Computed values

Compound	Symmetry	System	Functional	Remark	Result	observed
B20 NiSi	P213, cubic	(0 0 1) surface, 6.7 Å slab	DFT (PBEsol)	-	workfunction 4.69 eV	NiSi (Pnma): work function 4.84 eV
monoclinic ordered Cd0.5Zn0.5O	Cm, monoclinic	V_Cd^{0} defect (site 2 of 4), simulation box of 32 atoms	DFT (PBEsol)	doubtful: the moment doesn't fit the electron count, so bands are partly filled on this k-mesh	theoretical largest gap near E_F 0.227 eV; theoretical highest occupied to lowest unoccupied eigenvalue gap 0.000 eV	-
tetragonal RuCuGa2	P4/mmm, tetragonal	(1 1 0) surface, 8.8 Å slab	HSE06 hybrid DFT	-	theoretical E_g 0.00 eV	-
monoclinic Hf4Zr3CN6	Cm, monoclinic	F_N defect (site 6 of 6), 1/18 substitution	r2SCAN meta-GGA	-	density of states within about 0.4 eV of the Fermi energy 0.298 states/eV per atom	-